| crystal | symmetry | theory | result |
|---|---|---|---|
| NbTi$_3$N$_4$ | R$\bar{3}$m | PET-OMat-S (machine-learned potential) | modulus of rigidity (Hill average) 140.8 GPa; E$_{VRH}$ 360.7 GPa; second-order elastic constant C$_{11}$ 450.3 GPa; second-order elastic constant C$_{12}$ 166.6 GPa; second-order elastic constant C$_{13}$ 202.8 GPa; second-order elastic constant C$_{33}$ 420.3 GPa |
| HgPb$_3$SeTe$_3$ | Amm2 | MACE-MPA-0 (machine-learned potential) | modulus of rigidity (Hill average) 12.23 GPa; E$_{VRH}$ 30.84 GPa; ν (Hill average) 0.261; longitudinal wave speed c$_L$ in a polycrystal 2.225 km s⁻¹; v$_t$ (polycrystal) 1.265 km s⁻¹; Θ$_D$ (elastic) 128.2 K |
| LaSnPb2 | P4/mmm | PET-OMat-S (machine-learned potential) | modulus of rigidity (Hill average) 18.23 GPa; E$_{VRH}$ 48.39 GPa; ω$_{max}$(Γ) of the simulation cell 114.1 cm-1; mixing energy relative to LaPb$_3$ and LaSn$_3$ in the Pm$\bar{3}$m structure 8.297 meV per atom; ν (Hill average) 0.327; longitudinal wave speed c$_L$ in a polycrystal 2.758 km s⁻¹ |
| AlInGaAs3 | P1 | GFN1-xTB (tight binding) | modulus of rigidity (Hill average) 21.38 GPa; E$_{VRH}$ 54.47 GPa; ω$_{max}$(Γ) of the simulation cell 385.0 cm-1; ν (Hill average) 0.274; Vickers hardness predicted by an empirical model 3.228 GPa; longitudinal wave speed c$_L$ in a polycrystal 3.645 km s⁻¹ |